Computed values

DFT-PBEsol run on orthorhombic InS (Pnnm) finished: ionisation energy of a hydrogen-like donor = 11.6 meV, hydrogenic donor radius = 32.9 Å, total (electronic + ionic) dielectric constant ε0 for screening of a point charge = 18.6
DFT-r2SCAN run on CaCdAlSiAs (P3m1) finished: ionisation energy of a hydrogen-like donor = 13.4 meV, hydrogenic donor radius = 23.6 Å, total (electronic + ionic) dielectric constant ε0 for screening of a point charge = 21.1